DFT results

Ti3Rh(001) surface (Cmcm), 13.1-Å-thick slab by DFT-PBEsol → average DOS within approximately ±0.2 eV of the Fermi level 1.226 states/eV per atom
In2BiTe (Cmcm), (010) surface, 8.9 Å film by DFT (r2SCAN) (remark: doubtful) → average DOS within approximately ±0.2 eV of the Fermi level 0.370 states/eV per atom
HfTa5Mo4 (P4/mmm) by hybrid DFT (HSE06) → average DOS within approximately ±0.2 eV of the Fermi level 0.757 states/eV per atom
potassium trifluoroargentate(II) (Pnma), (100) face, 12.3-Å-thick slab by DFT-PBEsol → average DOS within approximately ±0.2 eV of the Fermi level 0.235 states/eV per atom
CaIn2Ir4Ge4, (001) film, about 13 Å thick (on the ordered crystal's own axes), with Pb for the outermost Ge by hybrid DFT (HSE06) → average DOS within approximately ±0.2 eV of the Fermi level 0.346 states/eV per atom
BaIr2PdGa4(11-20) surface (R-3m), 10.6-Å-thick slab by DFT-PBEsol (remark: doubtful) → average DOS within approximately ±0.2 eV of the Fermi level 0.507 states/eV per atom
VPd2Ag (P4/mmm) by DFT-PBEsol → average DOS within approximately ±0.2 eV of the Fermi level 0.927 states/eV per atom, average electron speed at the Fermi level 3.405 10⁵ m/s, G_H 67.57 GPa, VRH Young's modulus 180.0 GPa, single-crystal elastic constant C11 301.6 GPa, single-crystal elastic constant C12 95.50 GPa
HfTiN(11-20) surface (P3m1), 12.4-Å-thick slab by r2SCAN+SOC → average DOS within approximately ±0.2 eV of the Fermi level 0.668 states/eV per atom
ThPt2B2C(100) surface (I4/mmm), 5.7-Å-thick slab by r2SCAN+SOC → average DOS within approximately ±0.2 eV of the Fermi level 0.506 states/eV per atom
HfPdNi(110) surface (I4mm), 11.6-Å-thick slab by DFT-PBEsol → average DOS within approximately ±0.2 eV of the Fermi level 0.635 states/eV per atom
Sc2Zn (I4/mmm) by hybrid DFT (HSE06) → average DOS within approximately ±0.2 eV of the Fermi level 0.671 states/eV per atom, average electron speed at the Fermi level 2.981 10⁵ m/s
AuAgCuIn (P3m1), (11-20) surface, 8.9 Å film by hybrid DFT (HSE06) (remark: doubtful) → average DOS within approximately ±0.2 eV of the Fermi level 0.305 states/eV per atom
LaIr2Al2 (P4/nmm), (100) surface, 10.7 Å film by r2SCAN+D3(BJ) (remark: doubtful) → average DOS within approximately ±0.2 eV of the Fermi level 0.573 states/eV per atom
Mg2Pt(101) surface (I4/mcm), 10.5-Å-thick slab by DFT-PBEsol (remark: doubtful) → average DOS within approximately ±0.2 eV of the Fermi level 0.415 states/eV per atom
WMoGe2Si2(110) surface (P4/mmm), 4.6-Å-thick slab by r2SCAN+SOC → average DOS within approximately ±0.2 eV of the Fermi level 0.756 states/eV per atom
LaCuGa3 (I4mm) by DFT (LDA) → average DOS within approximately ±0.2 eV of the Fermi level 0.288 states/eV per atom